crystal & space group & method & result \\
\hline
TiSn$_{2}$ & No. 140 & DFT-PBEsol & calculated energy gap 0.0 eV \\
cesium orthoborate (Cs$_{3}$BO$_{3}$) & No. 176 & MACE-MPA-0+D3(BJ) (machine-learned potential) & cell volume per atom 29 Å^3/atom \\